DFT results

LDA run on Hf-substituted rutile TiO2 (2 Hf_Ti per 8-f.u. cell), one quasi-random supercell, fully relaxed lattice, P1 symmetry, parent rutile axes a ≤ b (remark: not checked against measurements; the cell is polar, so this may be a frozen ferroelectric's response; undoped rutile TiO2 comes out much too soft; includes local shifts around the defects) finished: P_ion (formal charges) = 6.6 μC cm⁻²